DFT results

PET-MAD-S 1.6 (machine-learned potential) gives trigonal Ag4Zn4In3Ga (P3m1) a stiffness matrix element C44 of 19.18 GPa, a largest normal-mode wavenumber at the simulation cell's Brillouin-zone center of 178.5 cm-1, a formation energy referenced to the P3m1 phases of AgZnGa and AgZnIn of 4.285 meV atom⁻¹, a ν (Hill average) of 0.432, a longitudinal acoustic velocity (polycrystalline average) of 3.048 km s⁻¹ and a transverse acoustic velocity v_T in polycrystalline form of 1.051 km s⁻¹.

r²SCAN gives hexagonal LaLuO3 (11-20) (P6_3/mmc) (d_slab = 7.6 Å) an electron affinity of 1.43 eV.